Calculations on a Bi-on-vanadium substitution in cubic VPd3 in Pm-3m, No. 221 (substituted fraction x = 1/8) with HSEsol (remark: not the ground state; doubtful: the run may have ended in a false, metastable or unconverged electronic or spin state) yield an electronic DOS in a window of about ±0.4 eV centered on the Fermi energy of 0.397 states/eV per atom, a spin polarization around the Fermi energy of 30.34 %, a total spin moment per cell of 12.22 Bohr magnetons and a maximum atom-resolved spin moment of 2.044 Bohr magnetons.
Calculations on the (11-20) surface of KHS in R3m (7.4 Å film) with PBEsol yield a specific surface energy of 0.22 J/m^2.
Calculations on Ti4TaNb3Te4 in I4mm with TM (remark: doubtful: it includes the strain energy of another functional's geometry) yield a formation enthalpy of -0.51 eV per atom.
Calculations on a Ta-on-Nb substitution (site 2 of 3) in tetragonal TiNb7 in I4/mmm, No. 139 (substituted fraction x = 1/28) with r2SCAN yield a cell parameter a of 4.671 Å, a lattice constant c of 13.13 Å, a mean distance between the dopant and its 8 nearest neighbours of 2.853 Å and a volume change per atom of 0.022 %.
With r2SCAN, we obtain for a two-dimensional crystal of TiSnSSe3 (remark: doubtful) an E_vac − EF of 6.01 eV.
Calculations on monoclinic Ba2Zr3O8(110) surface in C2/m, No. 12 (t_film = 17.2 Å) with r²SCAN+rVV10 yield an electron affinity of 1.11 eV.
With r2SCAN, we obtain for a Pt-on-Cu substitution in cubic MgCu4Bi in F-43m, No. 216 (substituted fraction x = 1/16) a cell parameter a of 7.184 Å, a mean distance between the dopant and its 6 nearest neighbours of 2.619 Å and a volume change per atom of 1.035 %.
With PBEsol, we obtain for a N-on-O substitution (site 1 of 3) in monoclinic CaRuBi2O8 in P2/m, No. 10 (substituted fraction x = 1/16) an electronic DOS in a window of about ±0.4 eV centered on the Fermi energy of 0.453 states/eV per atom.
With r2SCAN, we obtain for LaAlS3 in R-3c (remark: doubtful: the cell is unstable against strain in DFT) a bulk modulus B of 88 GPa.
Calculations on an In-on-Ga substitution in tetragonal Mg5GaSn in P4/mmm, No. 123 (substituted fraction x = 1/8) with r2SCAN yield a cell parameter a of 4.661 Å, a lattice constant c of 7.168 Å, a mean distance between the dopant and its 8 nearest neighbours of 2.864 Å and a volume change per atom of 0.993 %.
Calculations on trigonal Y2HfN3(11-20) surface in P-3m1, No. 164 (t_film = 10.0 Å) with HSE06 (remark: doubtful: it includes the strain energy of another functional's geometry) yield a specific surface energy of 2.52 J/m^2.
With PBEsol, we obtain for monoclinic CdHgZn2TeSe3 in Pm, No. 6 an average distance between Te and its 4 nearest neighbours of 2.717 Å and an average distance between Se and its 4 nearest neighbours of 2.560 Å.
Calculations on a Br-on-Te substitution in rhombohedral Pd2Te3 in R-3c, No. 167 (substituted fraction x = 1/18) with MS-PBEl (remark: doubtful: it includes the strain energy of another functional's geometry) yield a substitution energy of 0.50 eV.
Calculations on a Fe-on-Si substitution (site 1 of 3) in orthorhombic barium disilicide (substituted fraction x = 1/32) with HSE06 yield a substitution energy of 2.27 eV.
Calculations on tetragonal NbGeAs(100) surface in P4/nmm, No. 129 (t_film = 5.3 Å) with PBEsol yield a specific surface energy of 1.84 J/m^2.
With HISS, we obtain for a (001) film of Co2Pt (about 11 Å thick, with Fe for the outermost Co) (remark: doubtful: the cells may be in different spin or electronic states, so their differences needn't come from the stated change) a total magnetic moment per atom of 1.76 Bohr magnetons per atom.